{"compound": "gaseous Nb(OH)3", "system": "name: trihydroxoniobium", "method": "ωB97M-V//ωB97X-D3(BJ)", "remark": "a ground state's spin is unsure", "niobium 4d content of the orbital vacated by vertical electron removal [%]": 68, "niobium 5s content of the orbital vacated by vertical electron removal [%]": 27, "rms radius of the orbital vacated by ionization without geometry relaxation [Å]": 1.5}